First-principles data

According to HSE06, Ta15Co in Cmmm has a DOS near E_F (about ±0.4 eV) of 0.887 states/eV per atom.

At the MACE-MPA-0 (machine-learned potential) level, Cs2MnF2I4 in I4/mmm (remark: without LO-TO splitting) shows a highest optical phonon frequency at Γ of 606 cm^-1.

At the PBEsol level, Ir2HgGa in Pm-3m (remark: doubtful: two programs disagree under PBEsol) shows a total energy with respect to the Fm-3m-ordered phase of -84.14 meV per atom.

At the PBEsol level, W in Fd-3m shows a DOS near E_F (about ±0.2 eV) of 1.389 states/eV per atom.